Simulation summary

We ran r²SCAN on GaPdIrSc (I-4m2) and found that its plasma energy ħω_p is 5.15 eV, its rms electron group velocity at E_F is 7.98 ×10⁵ m/s, its bulk resistivity × electron mean free path is 14.9 ×10⁻¹⁶ Ω m², its minimum plasma frequency is 2.60 eV, its highest plasma frequency ω_p in any direction is 8.13 eV and its resistivity–mean free path product along the best axis is 6.13 ×10⁻¹⁶ Ω m². When Al4Cu2Y3 (C2/m) is calculated with r²SCAN, the formation enthalpy is -0.48 eV/atom. When Ga2ZnCa4 (R-3m) is calculated with r²SCAN, the bulk resistivity times mean free path along the axis where the product is largest is 27.3 ×10⁻¹⁶ Ω m² and the degree of spin polarization of the current is -4 %. When Mo6O11 (P-1) is calculated with r²SCAN+U, the Mo 4d partial density of states at the Fermi level per eV per Mo atom is 0.11 and the O 2p partial density of states at the Fermi level per eV per O atom is 0.043. We ran r²SCAN+rVV10 on La6Si2PBr3 (C2/m) and found that its average Bader charge of La is 1.44 e, its average Bader charge of Si is -2.01 e, its average Bader charge of P is -1.91 e and its average Bader charge of Br is -0.91 e. When Ga2Cu2La (I4/mmm) is calculated with r²SCAN, the R(450 nm) is 48 %, the R(550 nm) is 55 %, the R(633 nm) is 62 % and the R(650 nm) is 64 %. When RuFe8Mo3 (P3m1) is calculated with r²SCAN, the 4d-projected electron count per Mo site in the occupied bands is 5.3, the DOS-weighted average of E − E_F over occupied Mo 4d states is -2.51 eV, the 3d-projected electron count per Fe site in the occupied bands is 6.7, the DOS-weighted average of E − E_F over occupied Fe 3d states is -2.80 eV, the 4d-projected electron count per Ru site in the occupied bands is 7.3 and the DOS-weighted average of E − E_F over occupied Ru 4d states is -2.63 eV. We ran r²SCAN+rVV10 on C8H8O4F2 (P-1) and found that its effective hole mass along a direction 14° from the a axis is 1.5 m_0, its effective mass of holes at 12° to the c-axis is 8.5 m_0 and its hole effective mass m_h* at 12° from the b* axis is 20 m_0. When VAsTe (Immm) is calculated with r²SCAN, the N(E_F) including spin-orbit coupling is 0.30 per eV per atom. We ran r²SCAN+U on NiSnP2O8 (P21/m) and found that its shear elastic modulus is 51.9 GPa, its Young's modulus E is 121 GPa, its ν is 0.16, its ρ is 4.38 g cm⁻³, its modulus of hydrostatic compression is 59.6 GPa and its universal anisotropy is 0.16. We ran HSE on TcK2Br5Cl (I4mm) and found that its calculated minimum vertical gap between the valence and conduction bands is 2.61 eV. We ran r²SCAN+U on RhNiK2F6 (I4/mmm) and found that its mean Bader atomic volume of potassium is 18.4 Å³, its mean Bader atomic volume of nickel is 8.4 Å³, its mean Bader atomic volume of rhodium is 14.3 Å³ and its mean Bader atomic volume of fluorine is 13.4 Å³. When Cs2Sn(NH2)6 (P-3) is calculated with r²SCAN+rVV10, the mean Bader atomic volume of cesium is 33.6 Å³, the mean Bader atomic volume of tin is 11.4 Å³, the mean Bader atomic volume of nitrogen is 16.7 Å³ and the mean Bader atomic volume of hydrogen is 4.0 Å³. When Mo2RuSe4 (P-1) is calculated with r²SCAN, the m_h* at 7° from [10−1] is 0.57 m_0, the m_h* at 8° from [1−11] is 1.1 m_0 and the m_h* at 13° from [111] is 3.4 m_0. We ran r²SCAN+U on BaDyCo4O7 (Cmc21) and found that its volume is 13.7 Å³/atom. When C18H15F3O2S2 (P-1) is calculated with r²SCAN+rVV10, the 2p-projected electron count per C site in the occupied bands is 2.7, the carbon 2p band centre (filled states only, valence band top at zero) is -5.17 eV, the 1s-projected electron count per H site in the occupied bands is 0.6, the hydrogen 1s band centre (filled states only, valence band top at zero) is -5.87 eV, the 2p-projected electron count per O site in the occupied bands is 4.6 and the oxygen 2p band centre (filled states only, valence band top at zero) is -4.69 eV. We ran r²SCAN on Sn2GaNa5 (P21/m) and found that its calculated lowest direct bandgap including spin-orbit interaction is 0.77 eV. We ran r²SCAN on Rh6Y5Ca (Immm) and found that its reflection dip wavelength λ_dip is 460 nm and its R at the reflectance dip is 32 %. We ran r²SCAN on Sn2AgCa3 (Pnma) and found that its Ca 3d partial density of states at the Fermi level per eV per Ca atom is 0.27, its Ag 4d partial density of states at the Fermi level per eV per Ag atom is 0.076, its Sn 5s partial density of states at the Fermi level per eV per Sn atom is 0.008 and its Sn 5p partial density of states at the Fermi level per eV per Sn atom is 0.70. We ran r²SCAN on Ga3VTi4 (I4/mcm) and found that its magnetisation μ_0M is 0.22 T and its Fermi-level spin polarization is 4 %. We ran r²SCAN on Tb5O10Se2Cl3 (C2/m) and found that its Se-site V_zz is -36.7 ×10²¹ V/m² and its EFG asymmetry parameter η at the Se site is 0.10. When CuIr2Sc4 (R-3m) is calculated with r²SCAN, the elastic tensor component C11 is 175 GPa, the elastic tensor component C12 is 95.2 GPa, the elastic tensor component C13 is 95.0 GPa, the elastic tensor component C33 is 171 GPa, the elastic tensor component C44 is 52.3 GPa and the elastic tensor component C14 is 11.9 GPa. When Mo2MnKO8 (P-1) is calculated with r²SCAN+U, the electron effective mass m* is 15.00 m_0. When elpasolite-type N2H8NaGaF6 is calculated with r²SCAN, the B/G is 2.47, the P-wave velocity V_P is 5.09 km/s, the v_t is 2.61 km/s, the v_m is 2.93 km/s, the Debye temperature (Θ_D) is 428 K and the κ_ph,min is 1.4 W/(m·K).